Simulation summary

crystal & system & method & remark & result \\
\hline
defect complex of an oxygen vacancy and an added hydrogen atom near the a-SiO$_{2}$/a-InGaZnO$_{4}$ heterointerface (model 2) & z = 3.2 Å into amorphous InGaZnO$_{4}$, with z = 0 at interface 1 & HSE06 & one site in one model; a nearby site is lower; a lower state of another sort isn't counted; a lower structure may be missing; the passivant doesn't stay bonded at the defect; includes a wider rearrangement of the stack; an unsure charge correction; not checked against measurements & E$_{bind}$ of H (isolated-atom reference, positive = stable against loss of the atom), E$_{F}$ at the amorphous InGaZnO$_{4}$ VBM 6.94 eV; dissociation energy for release of a free H atom, E$_{F}$ at midgap of a-InGaZnO$_{4}$ 5.63 eV \\
near-interface W_Ga plus H in an a-Al$_{2}$O$_{3}$/a-InGaZnO$_{4}$ stack & z = 2.4 Å into amorphous InGaZnO$_{4}$, with z = 0 at interface 1 & HISS & one site in one model; not checked against measurements & E$_{bind}$ of H (isolated-atom reference, positive = stable against loss of the atom), E$_{F}$ at the amorphous InGaZnO$_{4}$ VBM 6.11 eV; dissociation energy for release of a free H atom, E$_{F}$ at midgap of a-InGaZnO$_{4}$ 4.33 eV; H binding energy with E$_{F}$ at the conduction band edge of a-InGaZnO$_{4}$ (free-atom reference, positive = bound) 2.12 eV \\